Simulation summary

| crystal | symmetry | method | elastic stiffness constant C44 [GPa] | isotropic Poisson ratio (VRH) | polycrystalline longitudinal elastic wave velocity vl [km s⁻¹] | polycrystalline shear wave velocity [km s⁻¹] | θD from the mean sound velocity [K] |
|---|---|---|---|---|---|---|---|
| AlNi4 | I4/m | PET-OMat-S (machine-learned potential) | 116.2 | 0.314 | 6.132 | 3.193 | 476.0 |